At the r2SCAN level, rhombohedral Zr₂GeSb (R3̄m) shows an interband contribution to ε_2 at 0.5 eV of 9.9, an interband contribution to ε_2 at 0.75 eV of 10, an interband contribution to ε_2 at 1 eV of 12, an interband contribution to ε_2 at 1.25 eV of 13, an interband contribution to ε_2 at 1.5 eV of 18 and an interband contribution to ε_2 at 2 eV of 22.